{"formula": "NbMgSc2", "sg": "Cmmm", "xc": "DFT (r2SCAN)", "elastic tensor component C44 [GPa]": 26.3, "elastic tensor component C55 [GPa]": 51.6, "elastic tensor component C66 [GPa]": 59.6}